[DFT-HSE06] Mg₅YPt [#63], substitutional cadmium impurity at the magnesium site (10-fold site), 1 in 30: density of states within about 0.4 eV of the Fermi level = 0.403 states/eV per atom
[SCAN+rVV10] Mn₅FeGe₃ [#193]: density of states within about 0.4 eV of the Fermi level = 0.596 states/eV per atom, spin polarisation near the Fermi level = -43.23 %, largest spin moment on one atom = 3.469 μB
[DFT-HSE06] Au₆Ag₁₅Zn₁₁Ni [#8]: density of states within about 0.4 eV of the Fermi level = 0.227 states/eV per atom
[DFT-r2SCAN] Ba₂RhPdGa [#129], substitutional rubidium impurity at the barium site (10-fold site), 12.5% Rb: density of states within about 0.4 eV of the Fermi level = 0.446 states/eV per atom
[rVV10] ordered Zr₀.₂₅Ti₀.₇₅Se₂ [#166]: density of states within about 0.4 eV of the Fermi level = 0.319 states/eV per atom, shear modulus (Hill average) = 13.59 GPa, Young's modulus (Hill average) = 36.04 GPa, elastic constant C11 = 98.72 GPa, elastic constant C12 = 24.57 GPa, elastic constant C13 = 14.00 GPa
[DFT-r2SCAN] Ta2NbW3C6 [Cm], Mo substituting for W (site 2 of 3), 1 in 6: density of states within about 0.4 eV of the Fermi level = 0.496 states/eV per atom
[optB88-vdW] Ni3Sn [P63/mmc], Zn substituting for Sn, 1 in 6 (remark: doubtful: the average over energy may be far from the value at the Fermi level itself, and can even change the other way): density of states within about 0.4 eV of the Fermi level = 0.969 states/eV per atom
[WC] V₂MoO₆ [#136]: density of states within about 0.4 eV of the Fermi level = 0.592 states/eV per atom